## monoclinic HfO2 (space group P21/c), C on O's site, on the O site with 3 Hf neighbours at a mean 2.08 Å, net spin 0 μB at charge +2 and 1 μB at charge +1, in a metastable form at charge +2
HSE06 hybrid DFT results
remark: one charge is never the lowest (negative U); the spin is unsure; a lower electronic state was found; the host also self-traps holes; such values missed their lab check
PL band width W(0 K) for hole capture by the +1 state: 0.55 eV

## diamond cubic Si, H at an interstitial site adjacent to Au at a substitutional site (H(i)–Au(Si)), net magnetization 1 μB (q = -1), 0 μB (q = -2)
r2SCAN meta-GGA results
remark: one charge would lose its carrier to a band; such values missed their lab check
PL band width W(0 K) for hole capture by the -2 state: 0.05 eV

## beta-Si3N4 (space group P63/m), P on N's site, on the N site with 3 Si neighbours at a mean 1.74 Å, net spin 1 μB at charge -1 and 0 μB at charge -2, in a metastable form at charge -1
HISS results
remark: one charge is never the lowest (negative U); such values missed their lab check
FWHM at 0 K of the luminescence from electron capture by a centre of charge -1: 0.60 eV
PL band width W(0 K) for hole capture by the -2 state: 0.55 eV